Computed values

YScCO [P63mc] by GGA-PBEsol => formation enthalpy -1.9 eV/atom
Rh3AgCu2Al2 [Pmmm], +0.8% uniaxial strain parallel to [010] by AM05 => density of electronic states g(E) within roughly 0.2 eV on either side of the Fermi level 0.371 states/eV per atom
Ta6FeP2 [P-62m], shear strain of +2.25% between the [1-100] and [11-20] directions by r2SCAN+SOC => density of electronic states g(E) within roughly 0.2 eV on either side of the Fermi level 0.641 states/eV per atom, strain energy 2.530 meV per atom, shear stress τ 2.342 GPa
Nb5Ag [Cmmm], -0.8% uniaxial strain parallel to [001] by GGA-PBEsol => density of electronic states g(E) within roughly 0.2 eV on either side of the Fermi level 0.935 states/eV per atom, strain energy 0.526 meV per atom, applied uniaxial stress (σ > 0 for tension) -1.307 GPa
CuNi2InSb [P3m1] by GGA-PBEsol => min. optical phonon freq. at Γ (imag. as negative) 94.23 cm-1
lithium persulfide [P6_3/mmc], +3% (0001) biaxial strain by r2SCAN meta-GGA => directionally averaged hole effective mass (harmonic mean) 0.911 m₀, strain energy 9.215 meV per atom, average in-plane stress (σxx + σyy)/2 (tensile > 0) 2.956 GPa
ordered Ga0.5Al0.5Sb [P6_3mc] by r2SCAN+D3(BJ) => volume per atom 28 Å³/atom
Sr2NiAuAl4 [Amm2] by HSE06 hybrid DFT (remark: doubtful: it includes the strain energy of another functional's geometry) => formation enthalpy -0.5 eV/atom
CaCuO2 [P2_1/m], under 6 GPa pressure by r2SCAN meta-GGA => distance from Cu to its farthest first-shell neighbor 1.862 Å, volumetric strain -6.372 %
NbMoSiC3 [P3m1], ordering with P3m1 symmetry, 21% of pairs unlike by TM (remark: doubtful: it includes the strain energy of another functional's geometry) => relative energy vs. the P3m1 ordering with 14% heteroatomic pairs 3.093 meV per atom
V3TeSe [Cmcm] by r2SCAN+rVV10 (remark: doubtful) => density of electronic states g(E) within roughly 0.2 eV on either side of the Fermi level 0.776 states/eV per atom
WPd2NiGe2 [P-4m2] by r2SCAN meta-GGA => volume per atom 15 Å³/atom
Hf2ZrGe2 [P4/mbm], constrained to the Hf2VGe2 lattice by r2SCAN meta-GGA => ⟨dNN⟩ 2.569 Å, ⟨d⟩ from the Zr site to its 4 NNs 2.643 Å
MgCdZnS3 [P6_3mc] by GLLB-SC => conduction-band effective mass 0.22 m₀
PbCd2SeTe2 [P3m1] by HSE06 hybrid DFT => lattice parameter a 4.587 Å, unit-cell parameter c 24.14 Å, crystallographic density Dx 5.785 g cm⁻³, ⟨dNN⟩ 2.826 Å, minimum first-shell coordination distance d_min of Te 2.809 Å, distance from Te to its farthest first-shell neighbor 3.279 Å
Sn2Te2Se [Cmc21] by BEEF-vdW => density of electronic states g(E) within roughly 0.2 eV on either side of the Fermi level 0.524 states/eV per atom